First-principles data

[PET-OMat-S (machine-learned potential)] rhombohedral Ti3Nb3Pb2 [R32]: bulk modulus B = 118 GPa
[MACE-MPA-0 (machine-learned potential)] trigonal MgCdZn4O6 [P3]: bulk modulus B = 115 GPa
[r2SCAN] trigonal Ti3ZrBi2P2 [P3m1]: bulk modulus B = 111 GPa
[MACE-MPA-0 (machine-learned potential)] rhombohedral CaTiH4 [R-3m]: bulk modulus B = 68 GPa
[rev-vdW-DF2] trigonal GeGaSbSe [P3m1]: bulk modulus B = 30 GPa
[r2SCAN] tetragonal InGaB2N4 [I-42m]: bulk modulus B = 243 GPa
[SevenNet-0 (machine-learned potential)] rhombohedral Sc4AgNi2Zn [R-3m]: bulk modulus B = 79 GPa
[PET-OMat-S (machine-learned potential)] rhombohedral HfTi3C2N2 [R-3m]: bulk modulus B = 251 GPa
[rev-vdW-DF2] trigonal SnGeSe3 [P-31m]: bulk modulus B = 31 GPa
[PBEsol] LiTiPt2 [P4/mmm] (remark: doubtful): bulk modulus B = 165 GPa
[PET-OMAD-S (machine-learned potential)] Cu7Tl [Fm-3m]: bulk modulus B = 143 GPa
[r2SCAN] cubic Sr3SnS [Pm-3m]: bulk modulus B = 35 GPa